DFT results

A Ga atom (bonded to 4 O; 3.84 Å from the defect) at an O vacancy holding one H (charge -1; as H on metal; the missing O was bonded to 3 Ga; nearest metals Ga at 1.8 Å, Ga at 1.9 Å, Ga at 2.4 Å, Ga at 3.3 Å and Ga at 3.6 Å) in a-Ga₂O₃ was studied in LAK on r2SCAN geometries (remark: such values missed their lab check; a learned potential made the glass; metals trap two of the electrons, and in HSE06 such forms are almost never as stable as charge +1), where its gallium-71 quadrupolar coupling C_Q equals 8.7 MHz.
Within r2SCAN with semicore states, a Ga atom (bonded to 4 O at 1.80 to 1.86 Å) in a-InGaZnO₄ at a low density of 5.53 g/cm³ (quenched, defect-free, sample ID 1) (remark: such values missed their lab check; a learned potential made the glass) is found to have a gallium-71 quadrupolar coupling C_Q of -18.3 MHz.
Within r2SCAN meta-GGA, a Ga atom (bonded to 4 O at 1.80 to 1.89 Å) (the lower in coupling of 2 such) in amorphous indium gallium zinc oxide with an atomic ratio of In:Ga:Zn = 1:3:6 (quenched, defect-free, sample ID 2) (remark: such values missed their lab check; a learned potential made the glass) is found to have a gallium-71 quadrupolar coupling C_Q of -9.8 MHz and a ηQ of 0.41.
A Ga atom (bonded to 4 O; to 5 O without the defect; 2.44 Å from the defect) at an O vacancy (charge 0; the missing O was bonded to 2 In, 1 Ga and 1 Zn; nearest metals Zn at 1.4 Å, In at 2.3 Å, In at 2.4 Å, Ga at 2.4 Å and Zn at 3.5 Å) in amorphous indium gallium zinc oxide with an atomic ratio of In:Ga:Zn = 2:1:1 was studied in r2SCAN meta-GGA (remark: such values missed their lab check; a learned potential made the glass; it may ionize in a larger cell), where its gallium-71 quadrupolar coupling C_Q equals 21.4 MHz and its ηQ equals 0.32.
Within HSE06 on r2SCAN geometries, a Ga atom (bonded to 4 O at 1.84 to 1.94 Å) in amorphous Ga-Zn oxide (Ga:Zn = 5:1) (defect-free, quenched sample 1) (remark: such values missed their lab check; a learned potential made the glass) is found to have a gallium-71 quadrupolar coupling C_Q of -13.5 MHz.
A Ga atom (bonded to 4 O and 1 H; to 4 O without the defect; 1.94 Å from the defect) at an O vacancy holding two H (charge 0; as two H on metals; the missing O was bonded to 3 Ga; nearest metals Ga at 1.9 Å, Ga at 2.0 Å, Ga at 2.4 Å, Ga at 3.3 Å and Ga at 3.4 Å) in amorphous gallium-zinc oxide (2:1 Ga:Zn) was studied in HSE06 on r2SCAN geometries (remark: such values missed their lab check; a learned potential made the glass), where its gallium-71 quadrupolar coupling C_Q equals 26.7 MHz.
A Ga atom (bonded to 4 O at 1.81 to 1.95 Å) in amorphous indium gallium zinc oxide with an atomic ratio of In:Ga:Zn = 1:3:2 (quenched, defect-free, sample ID 3) was studied in HSE06 on r2SCAN geometries (remark: such values missed their lab check; a learned potential made the glass), where its gallium-71 quadrupolar coupling C_Q equals -29.6 MHz.
A Ga atom (bonded to 5 O at 1.90 to 1.98 Å) in amorphous indium-gallium oxide (1:5 In:Ga) (quenched, defect-free, sample ID 2) was studied in LAK on r2SCAN geometries (remark: such values missed their lab check; a learned potential made the glass), where its gallium-71 quadrupolar coupling C_Q equals 22.8 MHz.
Within LAK on r2SCAN geometries, a Ga atom (bonded to 4 O at 1.84 to 1.85 Å) in amorphous indium gallium zinc oxide with an atomic ratio of In:Ga:Zn = 2:3:1 (quenched, defect-free, sample ID 2) (remark: such values missed their lab check; a learned potential made the glass) is found to have a gallium-71 quadrupolar coupling C_Q of 10.9 MHz.
Within HSE06 on r2SCAN geometries, a Ga atom (bonded to 4 O; 3.91 Å from the defect) at interstitial H (charge -1; as H on metal; nearest metals Zn at 1.7 Å, Zn at 1.8 Å, Zn at 1.9 Å, In at 3.3 Å and In at 3.3 Å) in amorphous In-Ga-Zn oxide (In:Ga:Zn = 5:1:3) (remark: such values missed their lab check; a learned potential made the glass; usually not the lowest form at this charge) is found to have a gallium-71 quadrupolar coupling C_Q of 11.9 MHz.
Within r2SCAN with semicore states, a Ga atom (bonded to 4 O at 1.84 to 1.85 Å) in amorphous indium gallium zinc oxide with an atomic ratio of In:Ga:Zn = 1:2:1 (quenched, defect-free, sample ID 1) (remark: such values missed their lab check; a learned potential made the glass) is found to have a gallium-71 quadrupolar coupling C_Q of 11.9 MHz.
Within r2SCAN meta-GGA, a Ga atom (bonded to 5 O; to 4 O without the defect; 3.45 Å from the defect) at interstitial H (charge -1; as a hydroxyl; nearest metals Ga at 2.5 Å, In at 2.7 Å, Ga at 3.2 Å, In at 3.2 Å and Ga at 3.5 Å) in amorphous In-Ga-Zn oxide (In:Ga:Zn = 2:2:1) (remark: such values missed their lab check; a learned potential made the glass; it may ionize in a larger cell; metals trap two of the electrons, and in HSE06 such forms are almost never as stable as charge +1; includes a lasting rearrangement of the glass) is found to have a gallium-71 quadrupolar coupling C_Q of -25.8 MHz and a ηQ of 0.50.
Within HSE06 on r2SCAN geometries, a Ga atom (bonded to 5 O; 3.81 Å from the defect) at an O vacancy (charge +2; the missing O was bonded to 4 Ga; nearest metals Ga at 2.1 Å, Ga at 2.1 Å, Ga at 2.1 Å, Ga at 2.2 Å and Ga at 3.3 Å) in amorphous indium-gallium oxide (1:2 In:Ga) (remark: such values missed their lab check; a learned potential made the glass) is found to have a gallium-71 quadrupolar coupling C_Q of 11.5 MHz.
Within r2SCAN meta-GGA, a Ga atom (bonded to 5 O; to 4 O without the defect; 2.78 Å from the defect) at an O vacancy (charge +2; the missing O was bonded to 2 In and 1 Ga; nearest metals In at 2.2 Å, In at 2.4 Å, Ga at 2.8 Å, Ga at 3.1 Å and Ga at 3.4 Å) in amorphous indium-gallium oxide (1:1 In:Ga) (remark: such values missed their lab check; a learned potential made the glass; includes a lasting rearrangement of the glass; the sign means little, as η is near 1) is found to have a gallium-71 quadrupolar coupling C_Q of -20.5 MHz and a ηQ of 0.98.
A Ga atom (bonded to 5 O; 3.82 Å from the defect) at interstitial H (charge -1; as H on metal; nearest metals Zn at 1.7 Å, Zn at 1.7 Å, Zn at 2.7 Å, In at 2.9 Å and Zn at 3.0 Å) in amorphous indium gallium zinc oxide with an atomic ratio of In:Ga:Zn = 1:1:2 was studied in LAK on r2SCAN geometries (remark: such values missed their lab check; a learned potential made the glass; usually not the lowest form at this charge), where its gallium-71 quadrupolar coupling C_Q equals 9.0 MHz.
A Ga atom (bonded to 5 O; 3.96 Å from the defect) at an O vacancy (charge +2; the missing O was bonded to 2 In and 2 Zn; nearest metals In at 2.0 Å, Zn at 2.4 Å, In at 2.7 Å, Zn at 2.8 Å and In at 3.4 Å) in amorphous indium gallium zinc oxide with an atomic ratio of In:Ga:Zn = 4:1:1 was studied in HSE06 on r2SCAN geometries (remark: such values missed their lab check; a learned potential made the glass; includes a lasting rearrangement of the glass; the sign means little, as η is near 1), where its gallium-71 quadrupolar coupling C_Q equals 6.7 MHz.
A Ga atom (bonded to 4 O; to 5 O without the defect; 2.10 Å from the defect) at an O vacancy holding one H (charge +1; as H on metal; the missing O was bonded to 3 In and 1 Ga; nearest metals In at 2.1 Å, Ga at 2.1 Å, In at 2.4 Å, In at 2.6 Å and In at 3.3 Å) in amorphous indium-gallium oxide (2:1 In:Ga) was studied in r2SCAN meta-GGA (remark: such values missed their lab check; a learned potential made the glass), where its gallium-71 quadrupolar coupling C_Q equals 22.3 MHz and its ηQ equals 0.37.
Within LAK on r2SCAN geometries, a Ga atom (bonded to 4 O; to 5 O without the defect; 3.68 Å from the defect) at interstitial H (charge -1; as H on metal; nearest metals Ga at 1.6 Å, Ga at 2.9 Å, Ga at 3.1 Å, In at 3.2 Å and In at 3.2 Å) in amorphous indium gallium zinc oxide with an atomic ratio of In:Ga:Zn = 1:4:1 (remark: such values missed their lab check; a learned potential made the glass; usually not the lowest form at this charge; includes a lasting rearrangement of the glass; the sign means little, as η is near 1) is found to have a gallium-71 quadrupolar coupling C_Q of -20.9 MHz.
Within LAK on r2SCAN geometries, a Ga atom (bonded to 4 O; to 5 O without the defect; 3.85 Å from the defect) at an O vacancy (charge 0; the missing O was bonded to 1 In and 3 Zn; nearest metals In at 1.5 Å, Zn at 1.5 Å, Zn at 2.4 Å, Zn at 2.9 Å and In at 3.5 Å) in amorphous indium gallium zinc oxide with an atomic ratio of In:Ga:Zn = 5:1:6 (remark: such values missed their lab check; a learned potential made the glass; it may ionize in a larger cell) is found to have a gallium-71 quadrupolar coupling C_Q of 23.5 MHz.